First-principles data

Task: estimate the DFT-HSE06 result for monoclinic In3Ga2Sn2 in C2/m (remark: doubtful: it includes the strain energy of another functional's geometry).
Answer: formation energy per atom 0.1 eV/atom

Task: estimate the DFT-PBEsol result for orthorhombic K2Pd3Se4 in Fmmm.
Answer: formation energy per atom -0.7 eV/atom

Task: estimate the PET-OMat-S (machine-learned potential) result for cubic HfPtCuIn in F-43m.
Answer: formation energy per atom -0.6 eV/atom

Q: What does DFT-HSE06 give for orthorhombic HgGeSe in Pmn21 (remark: doubtful: it includes the strain energy of another functional's geometry)?
A: The formation energy per atom is -0.1 eV/atom.

Q: What does DFT-PBEsol give for Na4AgCl5 in R-3m?
A: The formation energy per atom is -1.6 eV/atom.

Q: What does DFT-r2SCAN give for LuBiO4 in C2/c?
A: The formation energy per atom is -2.2 eV/atom.

Q: What does MACE-MPA-0 (machine-learned potential) give for monoclinic HfNb2Sn in P21/m?
A: The formation energy per atom is -0.2 eV/atom.

Q: What does DFT-PBEsol give for hexagonal HoCd2 in P6/mmm (remark: doubtful)?
A: The formation energy per atom is -0.4 eV/atom.

Q: What does PBEsol+D3 give for monoclinic MgZn3Se2TeS in Cm?
A: The formation energy per atom is -0.7 eV/atom.

Task: estimate the rSCAN result for tetragonal Li4Al3GaSe8 in I-4m2 (remark: doubtful: it includes the strain energy of another functional's geometry).
Answer: formation energy per atom -1.2 eV/atom

Task: estimate the rev-vdW-DF2 result for monoclinic TaTiVSnS8 in P2/m.
Answer: formation energy per atom -1.0 eV/atom

Task: estimate the DFT-HSE06 result for rhombohedral TaCo2Ni in R-3m (remark: doubtful: it includes the strain energy of another functional's geometry).
Answer: formation energy per atom 0.1 eV/atom